Calculated properties

monoclinic MoNb<sub>2</sub>W in No. 10, Sc at the Nb position (ScNb), dopant: Sc, 12.5% by PBE → near-Fermi-level density of states (DOS, window half-width ≈ 0.4 eV) 0.839 states/eV per atom
orthorhombic Ni<sub>2</sub>Pd<sub>4</sub>Sn<sub>3</sub> in No. 38 by optB88-vdW → near-Fermi-level density of states (DOS, window half-width ≈ 0.4 eV) 0.381 states/eV per atom
HfS<sub>8</sub>TaZr<sub>2</sub>, neutral Zr vacancy (VZr) (site 1 of 2) in a sheet, supercell of 24 atoms by PBEsol (remark: doubtful) → near-Fermi-level density of states (DOS, window half-width ≈ 0.4 eV) 0.353 states/eV per atom
SnO (stannous oxide), In at the Sn position (InSn) in a sheet, dopant: In, 25% by MS2 (remark: doubtful) → near-Fermi-level density of states (DOS, window half-width ≈ 0.4 eV) 0.355 states/eV per atom
Hf2CN in R-3m by PBE → near-Fermi-level density of states (DOS, window half-width ≈ 0.4 eV) 0.223 states/eV per atom
TiTaSi4 in P2/c by r2SCAN → near-Fermi-level density of states (DOS, window half-width ≈ 0.4 eV) 0.267 states/eV per atom
vulcanite copper(II) telluride in No. 59, neutral Te vacancy (VTe), supercell of 32 atoms by rVV10 → near-Fermi-level density of states (DOS, window half-width ≈ 0.4 eV) 0.477 states/eV per atom
hexagonal AlNiY in No. 189 by LDA → near-Fermi-level density of states (DOS, window half-width ≈ 0.4 eV) 0.708 states/eV per atom
PdNi3Si4 in Pm by vdW-DF-cx → near-Fermi-level density of states (DOS, window half-width ≈ 0.4 eV) 0.280 states/eV per atom
orthorhombic Zn (zinc) in No. 63 by PBE+D3(BJ) → near-Fermi-level density of states (DOS, window half-width ≈ 0.4 eV) 0.198 states/eV per atom
cubic AuBe<sub>5</sub> in No. 216, Si at the Be position (SiBe) (6-fold site), dopant: Si, 5% by PBE → near-Fermi-level density of states (DOS, window half-width ≈ 0.4 eV) 0.174 states/eV per atom
HfTa3C4 in Pm-3m, neutral Ta vacancy, 32-atom cell by PBE (remark: doubtful) → near-Fermi-level density of states (DOS, window half-width ≈ 0.4 eV) 0.255 states/eV per atom
trigonal MoS<sub>2</sub>Se<sub>2</sub>Ti in No. 156, Sb at the Ti position (SbTi), 1 in every 4 substituted by GFN1-xTB (tight binding) (remark: doubtful: it relaxed to a cell whose proportions differ from the given one's by over 8%) → near-Fermi-level density of states (DOS, window half-width ≈ 0.4 eV) 0.376 states/eV per atom
tetragonal CaP<sub>2</sub>Pd<sub>2</sub> in No. 139, neutral P vacancy (VP), supercell of 25 atoms by PBEsol → near-Fermi-level density of states (DOS, window half-width ≈ 0.4 eV) 0.413 states/eV per atom
face-centered cubic actinium by r2SCAN → near-Fermi-level density of states (DOS, window half-width ≈ 0.4 eV) 1.573 states/eV per atom
YB6 in Pm-3m, C substituting for B, 4.17% C by r2SCAN → near-Fermi-level density of states (DOS, window half-width ≈ 0.4 eV) 0.123 states/eV per atom
zirconium carbosulfide MAX phase, neutral S vacancy (VS), supercell of 32 atoms by r2SCAN (remark: doubtful) → near-Fermi-level density of states (DOS, window half-width ≈ 0.4 eV) 0.254 states/eV per atom
Au4ZnCd3 in R-3m by PBEsol → near-Fermi-level density of states (DOS, window half-width ≈ 0.4 eV) 0.305 states/eV per atom
trigonal Ge<sub>5</sub>Si<sub>2</sub>Sn in No. 156, neutral Sn antisite on the Ge site (SnGe) (next to 4 Si), supercell of 32 atoms by PBEsol → near-Fermi-level density of states (DOS, window half-width ≈ 0.4 eV) 0.101 states/eV per atom
monoclinic GeNiPd<sub>3</sub>Si<sub>3</sub> in No. 6 by LDA → near-Fermi-level density of states (DOS, window half-width ≈ 0.4 eV) 0.287 states/eV per atom
WB in C2/c by LDA → near-Fermi-level density of states (DOS, window half-width ≈ 0.4 eV) 0.315 states/eV per atom
tetragonal FeNiO<sub>2</sub> in No. 123 by LDA (remark: doubtful) → near-Fermi-level density of states (DOS, window half-width ≈ 0.4 eV) 1.160 states/eV per atom, spin polarisation near the Fermi level -51.78 %
C40 niobium disilicide in No. 180, As at the Si position (AsSi), dopant: As, 16.7% by rSCAN → near-Fermi-level density of states (DOS, window half-width ≈ 0.4 eV) 0.283 states/eV per atom
orthorhombic Ge<sub>2</sub>MoSi<sub>4</sub>W<sub>2</sub> in No. 44 by r2SCAN → near-Fermi-level density of states (DOS, window half-width ≈ 0.4 eV) 0.128 states/eV per atom